DFT (r2SCAN) predicts that YPd$_3$Au$_4$ (space group I4/mmm) has an E$_{form}$ of -0.46 eV/atom. optB88-vdW gives SrNi$_4$O$_8$ (space group R-3m) (remark: doubtful: it includes the strain energy of another functional's geometry) an E$_{form}$ of -1.38 eV/atom.